According to DFT (r2SCAN), cubic Eu1 Mn7 O12 (Im-3) has a crystal density of 5.95 g/cm3, a decomposition energy ΔEd (compound minus competing phases) of -2 meV atom⁻¹, a cohesive energy of 5.19 eV/atom and a N(EF) of 0.68 per eV per atom.

At the DFT (r2SCAN) level, monoclinic C1 Nb2 Ti1 (C2/m) shows a crystal density of 6.71 g/cm3, a decomposition energy ΔEd (compound minus competing phases) of 174 meV atom⁻¹, a cohesive energy of 6.64 eV/atom and a N(EF) of 0.61 per eV per atom.

According to DFT-PBEsol, tetragonal Hf4 N5 Nb1 (I4/m) has a crystal density of 12.95 g/cm3, a decomposition energy ΔEd (compound minus competing phases) of 31 meV atom⁻¹ and a N(EF) of 0.23 per eV per atom.

At the r2SCAN+rVV10 level, monoclinic Bi2 In1 Na2 (C2/m) shows a crystal density of 6.28 g/cm3, a decomposition energy ΔEd (compound minus competing phases) of 29 meV atom⁻¹, a cohesive energy of 2.32 eV/atom and a N(EF) of 0.15 per eV per atom.

According to DFT (r2SCAN), KBaGdMo3O12 (C2) has a crystal density of 4.96 g/cm3, a decomposition energy ΔEd (compound minus competing phases) of -3 meV atom⁻¹ and a cohesive energy of 5.88 eV/atom.

At the DFT (r2SCAN) level, rhombohedral zinc gallium oxide (R-3) shows a crystal density of 4.86 g/cm3, a decomposition energy ΔEd (compound minus competing phases) of 54 meV atom⁻¹ and a cohesive energy of 4.60 eV/atom. In experiments on ZnGa2O4 (spinel, Fd-3m), the density is 6.08 g/cm³ (X-ray density).

At the DFT (r2SCAN) level, Mn2CoRu (F-43m) shows a crystal density of 8.50 g/cm3, a decomposition energy ΔEd (compound minus competing phases) of 124 meV atom⁻¹, a cohesive energy of 4.41 eV/atom and a N(EF) of 0.53 per eV per atom.

At the DFT (r2SCAN) level, rhombohedral Ba2 O6 Pr1 Ta1 (R-3) shows a crystal density of 7.17 g/cm3 and a decomposition energy ΔEd (compound minus competing phases) of -38 meV atom⁻¹.